{"compound": "Mo3Ir", "space_group": "Pm-3n", "system": "structure optimized with r2SCAN", "method": "r²SCAN + Boltzmann transport with a constant relaxation time", "remark": "this method missed its lab check on Hall coefficients for a constant mean free path; the lattice has imaginary phonons at 295 K in one or more functionals; the mean Hall coefficient's sign depends on the scattering that is assumed", "weak-field ordinary Hall coefficient at 295 K [×10⁻¹⁰ m³/C]": -0.433}
{"compound": "PdAsSe", "space_group": "P213", "system": "r2SCAN structure", "method": "r²SCAN+SOC + Boltzmann transport with a constant mean free path", "remark": "the same calculation in r2SCAN missed its lab check; the mean Hall coefficient's sign depends on the scattering that is assumed", "weak-field ordinary Hall coefficient at 295 K [×10⁻¹⁰ m³/C]": 2.19}
{"compound": "BaNb7O9", "space_group": "P4/mmm", "system": "structure optimized with r2SCAN", "method": "r²SCAN+SOC + Boltzmann transport with a constant mean free path", "remark": "the same calculation in r2SCAN missed its lab check; so anisotropic that a polycrystal's value can lie far from the mean", "ordinary R_H (B ∥ a, B → 0, 295 K) [×10⁻¹⁰ m³/C]": 4.09, "ordinary Hall coefficient R_0 in the low-field limit (T = 295 K, H ∥ c, negative for electrons) [×10⁻¹⁰ m³/C]": -5.26, "low-field ordinary Hall constant at 295 K, averaged over field directions (positive if hole-like) [×10⁻¹⁰ m³/C]": 0.975}
{"compound": "HfAuGa", "space_group": "P-6m2", "system": "structure optimized with r2SCAN", "method": "PBEsol + Boltzmann transport with a constant mean free path", "remark": "the same calculation in r2SCAN missed its lab check; the mean Hall coefficient's sign depends on the scattering that is assumed", "ordinary R_H (B ∥ a, B → 0, 295 K) [×10⁻¹⁰ m³/C]": -13.9, "ordinary Hall coefficient R_0 in the low-field limit (T = 295 K, H ∥ c, negative for electrons) [×10⁻¹⁰ m³/C]": 18.0, "low-field ordinary Hall constant at 295 K, averaged over field directions (positive if hole-like) [×10⁻¹⁰ m³/C]": -3.27}
{"compound": "NbCoSi", "space_group": "Pnma", "system": "r2SCAN-relaxed structure, b < a < c", "method": "r²SCAN + Boltzmann transport with a constant relaxation time", "remark": "this method missed its lab check on Hall coefficients for a constant mean free path; the mean Hall coefficient's sign depends on the scattering that is assumed", "ordinary R_H (B ∥ a, B → 0, 295 K) [×10⁻¹⁰ m³/C]": -21.5, "ordinary R_H at 295 K (H ∥ b, low-field limit, negative if electron-like) [×10⁻¹⁰ m³/C]": 1.25, "ordinary Hall coefficient R_0 in the low-field limit (T = 295 K, H ∥ c, negative for electrons) [×10⁻¹⁰ m³/C]": -1.33, "low-field ordinary Hall constant at 295 K, averaged over field directions (positive if hole-like) [×10⁻¹⁰ m³/C]": -7.20}
{"compound": "Ag2BiO3", "space_group": "Pnna", "system": "r2SCAN-relaxed structure, a < b < c", "method": "LAK + Boltzmann transport with a constant mean free path", "remark": "the same calculation in r2SCAN missed its lab check; its Fermi surface is small, so slight doping could change this greatly; so anisotropic that a polycrystal's value can lie far from the mean", "ordinary R_H (B ∥ a, B → 0, 295 K) [×10⁻¹⁰ m³/C]": -480, "ordinary R_H at 295 K (H ∥ b, low-field limit, negative if electron-like) [×10⁻¹⁰ m³/C]": -275, "ordinary Hall coefficient R_0 in the low-field limit (T = 295 K, H ∥ c, negative for electrons) [×10⁻¹⁰ m³/C]": 283, "low-field ordinary Hall constant at 295 K, averaged over field directions (positive if hole-like) [×10⁻¹⁰ m³/C]": -157}
{"compound": "Rb2Au3", "space_group": "Immm", "system": "r2SCAN-relaxed structure, a < b < c", "method": "HSE06 + Boltzmann transport with a constant relaxation time", "remark": "the same calculation in r2SCAN missed its lab check on Hall coefficients for a constant mean free path; so anisotropic that a polycrystal's value can lie far from the mean", "ordinary R_H (B ∥ a, B → 0, 295 K) [×10⁻¹⁰ m³/C]": -4.33, "ordinary R_H at 295 K (H ∥ b, low-field limit, negative if electron-like) [×10⁻¹⁰ m³/C]": -4.98, "ordinary Hall coefficient R_0 in the low-field limit (T = 295 K, H ∥ c, negative for electrons) [×10⁻¹⁰ m³/C]": 0.881, "low-field ordinary Hall constant at 295 K, averaged over field directions (positive if hole-like) [×10⁻¹⁰ m³/C]": -2.81}
{"compound": "hcp Cs", "system": "structure optimized with r2SCAN", "method": "r²SCAN+SOC + Boltzmann transport with a constant relaxation time", "remark": "the same calculation in r2SCAN missed its lab check on Hall coefficients for a constant mean free path", "ordinary R_H (B ∥ a, B → 0, 295 K) [×10⁻¹⁰ m³/C]": -7.74, "ordinary Hall coefficient R_0 in the low-field limit (T = 295 K, H ∥ c, negative for electrons) [×10⁻¹⁰ m³/C]": -7.32, "low-field ordinary Hall constant at 295 K, averaged over field directions (positive if hole-like) [×10⁻¹⁰ m³/C]": -7.60}